{"formula": "originally pristine α-quartz SiO2(0001) siloxane surface that has adsorbed 7.0 HBr per square nanometer", "case": "reaction HBr(g) → HBr(surface, split or whole), surface area of 1.44 nm² per cell", "xc": "r2SCAN+rVV10", "remark": "not checked against measurements; a rebuilt layer, which a real surface needn't reach", "average ΔE of reaction over the coverage range from zero to the present coverage [eV]": -0.50, "mean energy of reaction for raising the coverage from 4.9 per nm² to this value [eV]": 0.05}
{"formula": "initially bare rutile TiO2(110), after replacing 2.6 O per nm² by 2 Br each", "case": "reaction O(surface) + Br2(g) → 2 Br(surface) + 1/2 O2(g), 1.15 nm² cell", "xc": "rev-vdW-DF2//r2SCAN+rVV10", "remark": "not checked against measurements; a rebuilt layer, which a real surface needn't reach; sensitive to the slab's thickness", "average ΔE of reaction over the coverage range from zero to the present coverage [eV]": 0.64}
{"formula": "bare Mo(110) following bromine adsorption, 1.2 × 10¹⁴ cm⁻² Br added", "case": "reaction HBr(g) → Br(surface) + 1/2 H2(g), surface area of 0.84 nm² per cell", "xc": "r2SCAN+rVV10", "remark": "this method missed its lab check", "average ΔE of reaction over the coverage range from zero to the present coverage [eV]": -2.56}
{"formula": "2×1-reconstructed Si0.5Ge0.5(100) surface, one H on each dimer atom, after it has adsorbed 0.8 HF per nm²", "case": "reaction HF(g) → HF(surface, split or whole), surface area of 1.23 nm² per cell", "xc": "r2SCAN+rVV10", "remark": "this method missed its lab check on metals; a rebuilt layer, which a real surface needn't reach; one random arrangement of the alloy", "average ΔE of reaction over the coverage range from zero to the present coverage [eV]": -1.21}
{"formula": "bare Ni(111) following chlorine adsorption, 1.6 × 10¹⁴ cm⁻² Cl added", "case": "reaction Cl(g) → Cl(surface), surface area of 0.62 nm² per cell", "xc": "RPBE//r2SCAN+rVV10", "remark": "r2SCAN+rVV10 missed its lab check", "average ΔE of reaction over the coverage range from zero to the present coverage [eV]": -2.99}
{"formula": "TiN(111), with a full layer of O in the places of the next N, after adsorbing 19.4 F per nm²", "case": "reaction HF(g) → F(surface) + 1/2 H2(g), surface area of 0.93 nm² per cell", "xc": "r2SCAN+rVV10", "remark": "not checked against measurements; a rebuilt layer, which a real surface needn't reach", "average ΔE of reaction over the coverage range from zero to the present coverage [eV]": -0.79}
{"formula": "bare Cu(110) following chlorine adsorption, 8.4 × 10¹⁴ cm⁻² Cl added", "case": "reaction HCl(g) → Cl(surface) + 1/2 H2(g), surface area of 0.72 nm² per cell", "xc": "RPBE//r2SCAN+rVV10", "remark": "r2SCAN+rVV10 missed its lab check", "average ΔE of reaction over the coverage range from zero to the present coverage [eV]": -0.57}
{"formula": "I-exchanged Ge(111):H (one H per top Ge atom) with 4.8 H per nm² converted to I", "case": "reaction H(surface) + HI(g) → I(surface) + H2(g), surface area of 1.25 nm² per cell", "xc": "r2SCAN+rVV10", "remark": "this method missed its lab check on metals", "average ΔE of reaction over the coverage range from zero to the present coverage [eV]": -0.94, "mean energy of reaction for raising the coverage from 2.4 per nm² to this value [eV]": -0.82}
{"formula": "restructured a-Si3N4 with NH2 and NH groups after substituting Br for 3.4 NH2 groups per nm²", "case": "reaction NH2(surface) + 1/2 Br2(g) → Br(surface) + 1/2 N2(g) + H2(g), surface area of 1.16 nm² per cell", "xc": "RPBE//r2SCAN+rVV10", "remark": "not checked against measurements; a rebuilt layer, which a real surface needn't reach; its edge-sharing tetrahedra may be unusually reactive; one patch of a glass that a learned potential made", "average ΔE of reaction over the coverage range from zero to the present coverage [eV]": -0.03}
{"formula": "originally adsorbate-free amorphous HfO2 following oxygen-to-chlorine exchange (7.5 O removed per nm², 2 Cl added per O removed)", "case": "reaction O(surface) + 2 HCl(g) → 2 Cl(surface) + H2O(g), surface area of 1.20 nm² per cell", "xc": "r2SCAN+rVV10", "remark": "not checked against measurements; a rebuilt layer, which a real surface needn't reach; one patch of a glass that a learned potential made; the slab may be too thin", "average ΔE of reaction over the coverage range from zero to the present coverage [eV]": -1.04, "mean energy of reaction for raising the coverage from 5.0 per nm² to this value [eV]": -0.21}
{"formula": "4H-SiC(0001) with 1 ML of OH atop Si, after OH-to-Cl exchange at 3.1 sites per nm²", "case": "reaction OH(surface) + HCl(g) → Cl(surface) + H2O(g), surface area of 0.98 nm² per cell", "xc": "RPBE//r2SCAN+rVV10", "remark": "r2SCAN+rVV10 missed its lab check on metals; on the hexagonally stacked one of this polytype's two terraces; the starting surface has a lower form", "average ΔE of reaction over the coverage range from zero to the present coverage [eV]": 0.51, "mean energy of reaction for raising the coverage from 1.0 per nm² to this value [eV]": 0.53}
{"formula": "Br adsorbed on clean Si(100)-p(2×2) with tilted dimers, 1.7 atoms/nm²", "case": "reaction HBr(g) → Br(surface) + 1/2 H2(g), surface area of 1.18 nm² per cell", "xc": "HSE06//r2SCAN+rVV10", "remark": "r2SCAN+rVV10 missed its lab check on metals", "average ΔE of reaction over the coverage range from zero to the present coverage [eV]": -1.75}
{"formula": "AlN(10-10) surface carrying 4.3 adsorbed chlorine atoms per nm², with no adsorbates beforehand", "case": "reaction 1/2 Cl2(g) → Cl(surface), surface area of 0.93 nm² per cell", "xc": "RPBE//r2SCAN+rVV10", "remark": "not checked against measurements; a rebuilt layer, which a real surface needn't reach", "average ΔE of reaction over the coverage range from zero to the present coverage [eV]": -1.62, "mean energy of reaction for raising the coverage from 2.2 per nm² to this value [eV]": -1.84}
{"formula": "originally adsorbate-free amorphous InGaZnO4 following oxygen-to-fluorine exchange (3.4 O removed per nm², 2 F added per O removed)", "case": "reaction O(surface) + F2(g) → 2 F(surface) + 1/2 O2(g), surface area of 1.16 nm² per cell", "xc": "HSE06//r2SCAN+rVV10", "remark": "not checked against measurements; a rebuilt layer, which a real surface needn't reach; one patch of a glass that a learned potential made", "average ΔE of reaction over the coverage range from zero to the present coverage [eV]": -4.95}
{"formula": "originally adsorbate-free amorphous Al2O3 following oxygen-to-chlorine exchange (0.9 O removed per nm², 2 Cl added per O removed)", "case": "reaction O(surface) + Cl2(g) → 2 Cl(surface) + 1/2 O2(g), surface area of 1.11 nm² per cell", "xc": "RPBE//r2SCAN+rVV10", "remark": "not checked against measurements; a rebuilt layer, which a real surface needn't reach; one patch of a glass that a learned potential made", "average ΔE of reaction over the coverage range from zero to the present coverage [eV]": -1.17}
{"formula": "initially bare GaAs(110), after adsorbing 13.3 Cl per nm²", "case": "reaction Cl(g) → Cl(surface), 1.35 nm² cell", "xc": "r2SCAN+rVV10", "remark": "this method missed its lab check on metals; a rebuilt layer, which a real surface needn't reach", "average ΔE of reaction over the coverage range from zero to the present coverage [eV]": -2.91}